With the study of a defect (r2SCAN, along one configuration coordinate), we obtain for an As substitutional on Se (AsSe) in hexagonal Be4Se3S in P63mc a Huang-Rhys factor of the defect of 6.9 and an acceptor-related photoluminescence bandwidth (room temperature) of 0.41 eV.
Calculations on As on Se's site in MgCd2Se2S in Cmc21 with the study of a defect (r2SCAN+rVV10, along one configuration coordinate) yield a Huang-Rhys factor of the defect of 12.5 and an acceptor-related photoluminescence bandwidth (room temperature) of 0.31 eV.
Calculations on P on S's site in K2PdSi5S12 in P4/mbm with the study of a defect (r2SCAN, along one configuration coordinate) yield a Huang-Rhys factor of the defect of 6.3.
With the study of a defect (r2SCAN, along one configuration coordinate), we obtain for a Ga substitutional on Ge (GaGe) in orthorhombic AgInGeS4 in Pna21 a Huang-Rhys factor of the defect of 10.3 and an acceptor-related photoluminescence bandwidth (room temperature) of 0.32 eV.
With the study of a defect (r2SCAN, along one configuration coordinate), we obtain for a Li substitutional on Zn (Li_Zn) in triclinic CuZn14Ga3Al6TaV7N32 in P1 a Huang-Rhys factor of the defect of 2.3 and an acceptor-related photoluminescence bandwidth (room temperature) of 0.30 eV.